Calculated properties

Zr-In-Bi compound ZrInBi (I4/mmm, #139) by r²SCAN+rVV10 → DOS at the Fermi level 0.25 per eV per atom